Computed values

| Formula | Symmetry | Functional | Result |
|---|---|---|---|
| Ge7Se | P2/m | hybrid DFT (HSE06) | volume 24.5 Å³ per atom |
| C54 TiSi2 | Fddd | DFT (r2SCAN) | resistivity at 300 K of a square wire 8 nm wide in r2SCAN 22.4 μΩ cm |